## Pca2_1 Hf0.5Zr0.5O2(111) ferroelectric capacitor with Ir(111) electrodes under short-circuit boundary conditions, 6 cation planes thick, ordered alloy, fcc Ir strained to fit the film, abrupt single-domain model, polarization counted from cubic fluorite, with 1/2 O added for each outermost cation at its top interface, polarized toward the top interface, at the interface that the polarization points away from
r2SCAN+rVV10 results
remark: not checked against measurements
surface density of contacts between the film's O and the electrode's Ir: 8.8 per nm²
closest O(film)···Ir(electrode) contact: 1.98 Å
mean contact distance d(O_film–Ir_electrode): 2.14 Å
surface density of contacts between the film's Hf and the electrode's Ir: 15.5 per nm²
closest Hf(film)···Ir(electrode) contact: 3.00 Å
mean contact distance d(Hf_film–Ir_electrode): 3.46 Å

## short-circuited IrO2(100)/Hf0.5Zr0.5O2(001)/IrO2(100) capacitor with a polar Pca2_1 film and O-terminated electrodes, 8 cation planes thick, ordered alloy, rutile IrO2 strained to fit the film, abrupt single-domain model, polarization counted from cubic fluorite, with 1/2 O added and 1/2 H added for each outermost cation at its top interface, polarized toward the top interface, at the interface that the polarization points toward
r2SCAN+rVV10 results
remark: not checked against measurements; the film reconstructed here
surface density of contacts between the film's O and the electrode's Ir: 7.6 per nm²
closest O(film)···Ir(electrode) contact: 1.96 Å
mean contact distance d(O_film–Ir_electrode): 2.02 Å
surface density of contacts between the film's Hf and the electrode's O: 5.0 per nm²
closest Hf(film)···O(electrode) contact: 2.15 Å
mean contact distance d(Hf_film–O_electrode): 2.40 Å